Simulation summary

crystal; symmetry; theory; shear modulus [GPa]; modulus of elasticity [GPa]
ScTiCN; P4/nmm; r2SCAN; 181; 431
NiTe; Cmcm, #63; r2SCAN; 33; 86